Formula & Symmetry & experimental value & Method & Result \\
\hline
BaCaSi & P-62m & - & SCAN & crystal density 3.45 g/cm3; Fermi-level density of states 0.01 per eV per atom \\
iron ditelluride & C2/m & FeTe2 (Pnnm): cohesive energy = 3.02 eV per atom (atomization enthalpy at 298 K, from formation enthalpy); FeTe2 (frohbergite, Pnnm): density = 8.094 g/cm³ (X-ray) & DFT (r2SCAN) & crystal density 6.74 g/cm3; cohesion energy 3.09 eV per atom; Fermi-level density of states 0.658 per eV per atom \\
ZrSi$_3$ & I4/mmm & - & DFT (r2SCAN) & crystal density 4.63 g/cm3; decomposition energy (negative if stable) 255 meV per atom; cohesion energy 5.16 eV per atom; Fermi-level density of states 0.43 per eV per atom \\
rhombohedral YMn2O4 & R3m, no. 160 & - & DFT (r2SCAN) & crystal density 4.91 g/cm3; cohesion energy 5.82 eV per atom \\
Cs$_{12}$C$_2$Te$_5$ & P-62m & - & DFT (r2SCAN) & crystal density 4.03 g/cm3; decomposition energy (negative if stable) 66 meV per atom; cohesion energy 2.75 eV per atom \\
Cs$_7$(CN)Br$_6$ & R3 & - & DFT (r2SCAN) & crystal density 4.22 g/cm3; decomposition energy (negative if stable) 22 meV per atom; cohesion energy 3.37 eV per atom \\
Au2Si3Bi & P1 & - & DFT (r2SCAN) & crystal density 8.56 g/cm3; decomposition energy (negative if stable) 49 meV per atom; cohesion energy 3.81 eV per atom; Fermi-level density of states 0.18 per eV per atom \\
alpha-rubidium azide & I4/mcm & density = 2.79 g/cm³ (tetragonal, 298 K) & DFT (r2SCAN) & crystal density 2.84 g/cm3; cohesion energy 3.96 eV per atom \\
Mo$_3$O$_8$ & P2$_1$/c & - & r²SCAN+U & crystal density 3.96 g/cm3; decomposition energy (negative if stable) 32 meV per atom \\
Cr$_2$Mn$_3$H$_5$ & P4/m & - & DFT (r2SCAN) & crystal density 6.43 g/cm3; cohesion energy 2.84 eV per atom; Fermi-level density of states 0.32 per eV per atom \\
CaNb4Pd2 & P-1 & - & DFT (r2SCAN) & crystal density 8.03 g/cm3; decomposition energy (negative if stable) 62 meV per atom; cohesion energy 5.40 eV per atom; Fermi-level density of states 0.95 per eV per atom \\
Sc$_6$SbO$_{12}$ & R-3 & - & DFT (r2SCAN) & crystal density 4.47 g/cm3; decomposition energy (negative if stable) 52 meV per atom; cohesion energy 6.48 eV per atom; Fermi-level density of states 0.41 per eV per atom \\